1. non-crystalline In$_2$O$_3$, reaction In-O + HCl → In-Cl + H-O of one molecule with one In-O bond, at one 2.33 Å bond picked for a low transition state, with the attacked In bonded to 6 O, and the leaving O to 4 In at angles of 105°, 120° and 134° to the bond, before the molecule comes: r²SCAN+rVV10 (remark: a learned potential made the glass) Bader charge of the attacked In 1.94 e, Bader charge of the leaving O -1.29 e